DFT results

mBEEF run on rhombohedral In6ReO12 (R-3, no. 148), neutral copper interstitial, 38-atom cell finished: total magnetization of the cell = 3 μ_B, largest on-site spin moment = 2.335 μ_B
TASK run on LiNbO3-type MgTiO3 (R3c), Ir substituting for Ti, 25% Ir finished: total magnetization of the cell = 1 μ_B, largest on-site spin moment = 0.671 μ_B